First-principles data

Task: estimate the r2SCAN result for an O atom (bonded to 1 In, 1 Ga and 1 Zn; 2.98 Å from the defect) at an O vacancy holding one H (charge +1; as H on metal; the missing O was bonded to 1 In, 1 Ga and 2 Zn; nearest metals Zn at 2.0 Å, Zn at 2.0 Å, Ga at 2.2 Å, In at 2.9 Å and Zn at 3.1 Å) in amorphous indium gallium zinc oxide with an atomic ratio of In:Ga:Zn = 2:1:2 (remark: such values missed their lab check; a learned potential made the glass; includes a lasting rearrangement of the glass).
Answer: quadrupole coupling C_Q of ¹⁷O 5.02 MHz and field-gradient asymmetry η 0.06

Q: What does LAK on r2SCAN geometries give for an O atom (bonded to 2 In and 1 Ga at 1.85 to 2.19 Å) (the lower in coupling of 2 such) in InGaZnO4 in the amorphous phase (defect-free, quenched sample 1) (remark: such values missed their lab check; a learned potential made the glass)?
A: The quadrupole coupling C_Q of ¹⁷O is 3.76 MHz.